[r²SCAN+SOC] tetragonal SrCa2YPd (P4/mmm), neutral strontium self-interstitial, 30-atom cell: electronic DOS in a window of about ±0.4 eV centered on the Fermi energy = 0.978 states/eV per atom